A neutral Al-on-Ag antisite (next to 2 Ag, 6 Al and 4 Co) in Co3Ag2Al3 (C2) (32-atom cell, from the pure elements) was studied in DFT-HSE06 (remark: doubtful: it includes the strain energy of another functional's geometry), where its formation energy equals -0.7 eV.

Within DFT-r2SCAN, a neutral In vacancy (14-fold site) in SrMg4In8 (C2/m) (26-atom cell, from the pure elements) is found to have a formation energy of 0.7 eV.

Within DFT-HSE06, a neutral Hg vacancy in Pd5HgP (P4/mmm) (28-atom cell, from the pure elements) (remark: doubtful: it includes the strain energy of another functional's geometry) is found to have a formation energy of 2.5 eV.

Within PET-MAD-S 1.6 (machine-learned potential), the neutral hydrogen interstitial in Hg6SeTe5 (Pm) (24-atom simulation cell, with respect to the elemental phases) is found to have a formation energy of 0.6 eV.

Within DFT-PBEsol, a neutral Ag interstitial in Y4Ag (I4/mmm) (25-atom cell, Ag-rich) is found to have a formation energy of 0.6 eV.

Within DFT-r2SCAN, a neutral Cl vacancy in K2SCl6 (Fm-3m) (36-atom cell, from the pure elements) is found to have a formation energy of 1.1 eV.

Within DFT-PBEsol, a neutral vacant selenium site (next to 1 La, 2 Sc and 3 Tl) in LaScTl2Se4 (P2/m) (32-atom simulation cell, with respect to the elemental phases) is found to have a formation energy of 3.4 eV.

A neutral vacant silver site (site 3 of 4) in Ag2In (P-6m2) (supercell of 48 atoms, under silver-rich conditions) was studied in DFT-HSE06 (remark: doubtful: it includes the strain energy of another functional's geometry), where its formation energy equals 0.9 eV.

A neutral In interstitial in In9Sn2Bi (P4/mmm) (24-atom cell, from the pure elements) was studied in DFT (LDA) (remark: doubtful: it includes the strain energy of another functional's geometry), where its formation energy equals 0.5 eV.

Within DFT-r2SCAN, a neutral vacant cadmium site (site 1 of 4) in Cd2ZnSSe2 (Pm) (48-atom simulation cell, with respect to the elemental phases) is found to have a formation energy of 3.7 eV.

Within DFT (LDA), a neutral Se vacancy (site 2 of 3) in Ta2PdSe6 (C2/m) (27-atom cell, from the pure elements) (remark: doubtful: it includes the strain energy of another functional's geometry) is found to have a formation energy of 2.6 eV.

Within DFT-PBEsol, a neutral vacant manganese site in KMnCl3 (potassium manganese chloride) (I4/mcm) (30-atom simulation cell, with respect to the elemental phases) is found to have a formation energy of 1.5 eV.

The neutral copper interstitial in LiRaFeF6 (P312) (27-atom simulation cell, with respect to the elemental phases) was studied in DFT-r2SCAN (remark: doubtful), where its formation energy equals 2.2 eV.

Within vdW-DF3-opt1, a neutral Zr vacancy (site 1 of 3) in Hf3Zr3C2N4 (P3m1) (36-atom cell, from the pure elements) (remark: doubtful: it includes the strain energy of another functional's geometry) is found to have a formation energy of 5.7 eV.

Within DFT-PBEsol, a neutral vacant selenium site in Cs2SeF2Cl4 (I4/mmm) (36-atom simulation cell, with respect to the elemental phases) is found to have a formation energy of 7.7 eV.

A neutral vacant sulfur site in Ca4Sb2S (I-42d) (28-atom simulation cell, with respect to the elemental phases) was studied in r2SCAN+D3(BJ)-ATM, where its formation energy equals 5.0 eV.

Within DFT (LDA), a neutral vacant gallium site (site 1 of 4) in Ga2Al2As3Sb (Cm) (48-atom simulation cell, with respect to the elemental phases) (remark: doubtful: it includes the strain energy of another functional's geometry) is found to have a formation energy of 3.5 eV.

Neutral hafnium on the zinc site (site 2 of 2) in Hf4CuZn3 (P4/mmm) (32-atom simulation cell, with respect to the elemental phases) was studied in DFT-r2SCAN, where its formation energy equals 1.4 eV.

Within HSE06+D3(BJ), a neutral N interstitial in VNCl4 (P-1) (36-atom cell, from the pure elements) (remark: doubtful: it includes the strain energy of another functional's geometry) is found to have a formation energy of -0.7 eV.

A neutral Al-on-Hf antisite in Hf2Ti2Al3 (Cmmm) (28-atom cell, from the pure elements) was studied in vdW-DF-cx (remark: doubtful: it includes the strain energy of another functional's geometry), where its formation energy equals 0.7 eV.

The neutral fluorine interstitial in Ga7P3As2Sb2 (Cm) (42-atom simulation cell, with respect to the elemental phases) was studied in DFT (LDA) (remark: doubtful: it includes the strain energy of another functional's geometry), where its formation energy equals -2.5 eV.

A neutral vacant magnesium site (site 4 of 4) in Mg7ZnO8 (P4/mmm) (32-atom simulation cell, with respect to the elemental phases) was studied in OFR2, where its formation energy equals 7.5 eV.

A neutral native mercury interstitial in MgHgZn4Te6 (Cm) (36-atom simulation cell, with respect to the elemental phases) was studied in DFT-PBEsol, where its formation energy equals 1.0 eV.

A neutral vacant aluminum site in Al2Se5 (C2/m) (supercell of 42 atoms, under selenium-rich conditions) was studied in DFT (LDA) (remark: doubtful: it includes the strain energy of another functional's geometry), where its formation energy equals 2.4 eV.